1. (101) surface of α-cristobalite SiO₂ with 4.9 Si–H bonds per nm², reaction Si-H* + HfCp(NMe2)3 → Si-NMe2* + HfH(C5H5)(NMe2)2 (HfCp(NMe2)3 = (cyclopentadienyl)tris(dimethylamido)hafnium), 1.63 nm² supercell: optB88-vdW//r2SCAN+rVV10 (remark: not checked against measurements) reaction energy (from the separated reactants to the adsorbed products) -0.11 eV, reaction energy (from the separated reactants to the separated products) 0.14 eV, desorption energy of the gaseous product 0.25 eV
2. a-HfO₂ with a surface OH coverage of 6.7 per nm², reaction O-[C2H6ClSi]* + HfCl4 → O-HfCl3* + [C2H6ClSi]Cl at a full inhibitor layer of dichlorodimethylsilane (bound by SiMe2Cl2 + H* → SiC2H6Cl* + HCl; 3.3 per nm²), 1.19 nm² supercell: rev-vdW-DF2//r2SCAN+rVV10 (remark: not checked against measurements; one patch of a glass that a learned potential made) reaction energy (from the separated reactants to the adsorbed products) -0.02 eV, reaction energy (from the separated reactants to the separated products) 0.48 eV
3. clean W(110) surface, reaction Hf(NMe2)4 → C8H23HfN4* + H* (by C-H scission; Hf(NMe2)4 = tetrakis(dimethylamido)hafnium) at a full inhibitor layer of phenol (bound by phenol → C6H5O* + ½ H2; 2.7 per nm²), 1.48 nm² supercell: optB88-vdW//r2SCAN+rVV10 (remark: not checked against measurements; a product has no bond to the surface, and might desorb) reaction energy (from the separated reactants to the adsorbed products) -0.48 eV
4. amorphous Ta2O5 with 4.7 OH per nm², carrying the product of Ru(chd)(CO)3 → Ru(chd)(CO)2* + CO, reaction Ru(chd)(CO)2* + H2 → Ru(chd)(CO)(H2)* + CO, 1.27 nm² cell: HSE06-D3(BJ)//r2SCAN+rVV10 (remark: not checked against measurements; one patch of a glass that a learned potential made; the precursor's own reaction is doubtful; the slab has a lower form) reaction energy (from the separated reactants to the adsorbed products) 0.95 eV, reaction energy (from the separated reactants to the separated products) 1.35 eV, desorption energy of the gaseous product 0.39 eV
5. clean Co(0001) surface, reaction Co(CO)3(NO) → O* + C3CoNO3*, 0.84 nm² supercell: rev-vdW-DF2//r2SCAN+rVV10 (remark: not checked against measurements) reaction energy (from the separated reactants to the adsorbed products, with the surface annealed) -4.33 eV
6. a-MoO₃ surface (4.1 OH nm⁻²) representing the native oxide of molybdenum, reaction O-H* + Ru(EtCp)2 → O-Ru(EtCp)* + EtCpH (Ru(EtCp)2 = bis(ethylcyclopentadienyl)ruthenium) at a full inhibitor layer of pyridine (bound by pyridine → C5H4N* + H*; 2.0 per nm²), less one molecule per cell,, 1.46 nm² supercell: r2SCAN+rVV10 (remark: not checked against measurements; one patch of a glass that a learned potential made) reaction energy (from the separated reactants to the separated products) 1.15 eV
7. clean Ru(0001) surface, reaction [C6H5S]* + Ru(tmm)(CO)3 → [C6H5S]Ru(tmm)(CO)2* + CO (Ru(tmm)(CO)3 = tricarbonyl(trimethylenemethane)ruthenium) at a full inhibitor layer of benzenethiol (bound by PhSH → C6H5S* + ½ H2; 1.9 per nm²), 1.57 nm² supercell: r2SCAN+rVV10 (remark: not checked against measurements) reaction energy (from the separated reactants to the adsorbed products) -1.31 eV, reaction energy (from the separated reactants to the separated products) 0.43 eV
8. clean Mo(110) surface, reaction ZnEt2 → C4H9Zn* + H* (by C-H scission; ZnEt2 = diethylzinc) at a full inhibitor layer of butanethiol (bound by BuSH → C4H9S* + ½ H2; 5.9 per nm²), less one molecule per cell,, 1.54 nm² supercell: rev-vdW-DF2//r2SCAN+rVV10 (remark: not checked against measurements; other bonds change too) reaction energy (from the separated reactants to the adsorbed products) -1.46 eV
9. bare C54 TiSi₂(001) surface, reaction C5H4N* + H2 → pyridine + H* at a full inhibitor layer of pyridine (bound by pyridine → C5H4N* + H*; 3.8 per nm²), 1.57 nm² supercell: rev-vdW-DF2//r2SCAN+rVV10 (remark: r2SCAN+rVV10 missed its lab check on layers' densities and losses; the slab has a lower form) reaction energy (from the separated reactants to the separated products, with the surface annealed) 1.32 eV
10. amorphous WO3 with 4.1 OH per nm² (a model of tungsten's native oxide), carrying the product of O-H* + Ru(dmbd)(CO)3 → O-Ru(CO)3(dmbd·H)*, reaction Ru(CO)3(dmbd·H)* + H2 → RuH(CO)3* + dmbd·H2, 1.46 nm² supercell: optB88-vdW//r2SCAN+rVV10 (remark: not checked against measurements; one patch of a glass that a learned potential made; the gaseous product is hardly bound there) reaction energy (from the separated reactants to the adsorbed products) 0.37 eV
11. clean Cu(111) surface, reaction [C4H9S]* + Ru(EtCp)(NC4H4) → EtCp* + [C4H9S]Ru(NC4H4) (Ru(EtCp)(NC4H4) = (ethylcyclopentadienyl)(pyrrolyl)ruthenium) at a full inhibitor layer of butanethiol (bound by BuSH → C4H9S* + ½ H2; 6.1 per nm²), less one molecule per cell,, 1.48 nm² supercell: r2SCAN+rVV10 (remark: not checked against measurements) reaction energy (from the separated reactants to the separated products) 2.67 eV
12. non-crystalline Si₃N₄ with areal densities of 4.3 F and 4.3 NH per square nanometre, reaction RuCp2 → Ru(C5H5)* + C5H5* (opening one of the surface's Si-N bonds; RuCp2 = bis(cyclopentadienyl)ruthenium), 1.16 nm² supercell: optB88-vdW//r2SCAN+rVV10 (remark: not checked against measurements; its edge-sharing tetrahedra may be unusually reactive; one patch of a glass that a learned potential made; the slab has a lower form) reaction energy (from the separated reactants to the adsorbed products) 1.66 eV